crystal & case & method & remark & harmonic wavenumber [cm-1] \\
\hline
(101)-oriented alpha-cristobalite SiO2 with 4.9 Q3 Si-OH surface sites per nm² & band of the O-H stretch of weakly hydrogen-bonded OH bonded to Si (the lower in wavenumber of 2 such; one mode per cell) at the reacting site before the step O-H* + Hf(MeCp)2Me(OMe) → O-Hf(MeCp)2Me* + MeOH, slab model with a cell area of 1.6 nm² & rev-vdW-DF2 & such values missed their lab check in r2SCAN+rVV10 & 3540 \\